{"compound": "La2Sb", "space_group": "I4/mmm, no. 139", "system": "(1 0 0)-oriented surface, 9.1 Å slab", "method": "GGA-PBEsol", "vacuum work function [eV]": 2.87}
{"compound": "Pt4GeSi", "space_group": "C2/m, no. 12", "system": "(0 1 0)-oriented surface, 8.0 Å slab", "method": "GGA-PBEsol", "vacuum work function [eV]": 4.99}